CsBrCl2 [R-3m]
functional: r2SCAN
CBM effective mass: 1.07 m_e

PdCuAl2 [P4/mmm]
functional: RPA@r2SCAN
formation enthalpy: -0.56 eV/atom

Ti2MoNi [P4/mmm]
functional: PET-OMat-S (machine-learned potential)
G_VRH: 39.88 GPa
Hill Young's modulus EH: 110.3 GPa
C11: 235.8 GPa
C12: 155.2 GPa
C13: 92.16 GPa
C33: 265.2 GPa

TaNb2Ga [P4/mmm]
functional: PBEsol
formation enthalpy: -0.22 eV/atom

FePt2Ni [P4/mmm], -0.5% biaxial strain in the (001) plane
functional: r2SCAN+rVV10
net spin moment: 1.28 Bohr magnetons per atom

In2GaAl2N5 [Imm2]
functional: PET-MAD-S 1.6+D3(BJ) (machine-learned potential)
lowest zone-center optical phonon frequency (negative if imaginary): 94.81 cm⁻¹
average lattice thermal conductivity at 300 K: 85.83 W/m·K
average lattice thermal conductivity of the isotopically pure crystal at 300 K: 88.05 W/m·K

YNbO4 [Cmmm]
functional: PBEsol
CBM effective mass: 0.83 m_e

GeAs2S4 [R-3m]
functional: rVV10
formation enthalpy: -0.25 eV/atom

VZr2S6 [P-31m]
functional: r2SCAN+D3(BJ)
mean atomic volume: 21.0 Å3/atom

BaInGaTe4 [P-42m]
functional: PBEsol
CBM effective mass: 0.20 m_e

Be2Mg2SeTe3 [P-4m2]
functional: vdW-DF3-opt1
CBM effective mass: 0.31 m_e

TaNi [Cmcm]
functional: PBEsol
density of states within about 0.2 eV of the Fermi energy: 0.854 states/eV per atom
Fermi-surface average of vF: 2.524 10⁵ m/s
G_VRH: 68.09 GPa
Hill Young's modulus EH: 186.1 GPa
VRH Poisson's ratio: 0.366
aggregate compressional wave velocity VP: 4.780 km s⁻¹

SrZrGe2O7 [C2]
functional: optB88-vdW
calculated minimum direct band gap: 3.988 eV

TeSe2 [C2], at 8 GPa
functional: optB88-vdW
calculated VBM–CBM gap: 0.00 eV

Nb3CrMo4 [P4/mmm]
functional: PET-OMat-S (machine-learned potential)
lowest zone-center optical phonon frequency (negative if imaginary): 59.89 cm⁻¹

Au2SnSb [R-3m], +1.5% biaxial strain in the (11-20) plane, other dimensions held
functional: PET-OMat-S (machine-learned potential)
remark: without LO-TO splitting
highest-frequency Γ mode without LO–TO splitting: 108 cm⁻¹

LuSbO4 [Cmmm]
functional: PBEsol
CBM effective mass: 0.26 m_e

SrNiSn2Si [I4mm]
functional: optB86b-vdW
calculated VBM–CBM gap: 0.00 eV

Pb4C3Ge [I-42m]
functional: PBEsol
density of states within about 0.2 eV of the Fermi energy: 0.095 states/eV per atom
G_VRH: 39.94 GPa
Hill Young's modulus EH: 101.5 GPa
C11: 111.6 GPa
C12: 54.72 GPa
C13: 56.51 GPa

NiPtCu8 [P4/m], -0.8% biaxial strain in the (001) plane
functional: r2SCAN
remark: doubtful
density of states within about 0.2 eV of the Fermi energy: 0.424 states/eV per atom

CuGaSTe [I212121]
functional: vdW-DF3-opt2
formation enthalpy: -0.39 eV/atom

Ni3Sn [P63/mmc], +1.6% biaxial strain in the (10-10) plane, other dimensions held
functional: r2SCAN
remark: without LO-TO splitting
highest-frequency Γ mode without LO–TO splitting: 249 cm⁻¹

BaCaIr2Ge6 [Amm2], at 6 GPa
functional: PBEsol
calculated VBM–CBM gap: 0.00 eV

Mg4GaNbO8 [F-43m]
functional: PET-MAD-S 1.6 (machine-learned potential)
lowest zone-center optical phonon frequency (negative if imaginary): 152.1 cm⁻¹
average lattice thermal conductivity at 300 K: 11.49 W/m·K
average lattice thermal conductivity of the isotopically pure crystal at 300 K: 11.60 W/m·K